Within LDA, the orthorhombic SnGe2Se2Te(110) surface (No. 36) (11.4 Å thick layer) (remark: doubtful: it includes the strain energy of another functional's geometry) is found to have a surface formation energy of 0.23 J/m^2.
Within MACE-MPA-0 (machine-learned potential), the (010) surface of Ca7Pd2Au2 (Imm2) (22.9 Å film) is found to have a surface formation energy of 0.59 J/m^2.
the monoclinic Na2Tl3Br5(100) surface (No. 12) (12.7 Å thick layer) was studied in PBEsol, where its surface formation energy equals 0.21 J/m^2.
the cubic double perovskite Ba2YMoO6(110) surface (11.8 Å thick layer) was studied in BEEF-vdW (remark: doubtful: it includes the strain energy of another functional's geometry), where its surface formation energy equals 1.25 J/m^2.
Within HSE06, the orthorhombic Rb2AgNbS4(010) surface (No. 70) (10.1 Å thick layer) is found to have a surface formation energy of 0.21 J/m^2.
the rhombohedral Nb3N2(10-11) surface (No. 167) (6.5 Å thick layer) was studied in r²SCAN, where its surface formation energy equals 2.51 J/m^2.
Within HISS, the rhombohedral ordered Cd0.25Zn0.75Se0.5Te0.5(11-20) surface (No. 160) (4.2 Å thick layer) (remark: doubtful: it includes the strain energy of another functional's geometry) is found to have a surface formation energy of 0.25 J/m^2.
Within PBEsol, the low-cristobalite beryllium difluoride(001) surface (6.6 Å thick layer) is found to have a surface formation energy of 0.74 J/m^2.
the tetragonal strontium lanthanum gallate(100) surface (No. 107) (9.6 Å thick layer) was studied in r²SCAN+D3(BJ)-ATM (remark: doubtful: it includes the strain energy of another functional's geometry), where its surface formation energy equals 1.40 J/m^2.
the tetragonal Ti3Bi(100) surface (No. 140) (10.7 Å thick layer) was studied in PBEsol, where its surface formation energy equals 1.27 J/m^2.
The (10-10) surface of SrTe (P63/mmc) (15.9 Å film) was studied in PET-OMAD-S+D3(BJ) (machine-learned potential), where its surface formation energy equals 0.72 J/m^2.
the orthorhombic titanium monosilicide(010) surface (No. 63) (4.7 Å thick layer) was studied in HSE12s (remark: doubtful: it includes the strain energy of another functional's geometry), where its surface formation energy equals 1.76 J/m^2.
Within rev-vdW-DF2, the orthorhombic K3F2Br(010) surface (No. 71) (13.1 Å thick layer) (remark: doubtful: it includes the strain energy of another functional's geometry) is found to have a surface formation energy of 0.27 J/m^2.
Within TM, the monoclinic RhZn2Ga(010) surface (No. 11) (4.1 Å thick layer) (remark: doubtful: it includes the strain energy of another functional's geometry) is found to have a surface formation energy of 1.59 J/m^2.
the monoclinic RhSnTe(110) surface (No. 14) (8.8 Å thick layer) was studied in HSE06 (remark: doubtful: it includes the strain energy of another functional's geometry), where its surface formation energy equals 1.12 J/m^2.
the trigonal TiRu3Al2(10-10) surface (No. 164) (11.1 Å thick layer) was studied in PET-OMat-S (machine-learned potential), where its surface formation energy equals 2.49 J/m^2.